DFT results

| Compound | Symmetry | Method | Modulus of elasticity in shear [GPa] | Young's modulus [GPa] |
|---|---|---|---|---|
| Ba4Fe2S4I5 | I4/m | DFT-r2SCAN | 15 | 38 |
| Nb2 Se1 | P4/nmm, tetragonal | r2SCAN+rVV10 | 47 | 118 |
| N1 Ni1 Sr1 | Pnma, orthorhombic | DFT-r2SCAN | 37 | 96 |
| Ge1 O5 Pb3 | P21, monoclinic | r2SCAN+rVV10 | 27 | 66 |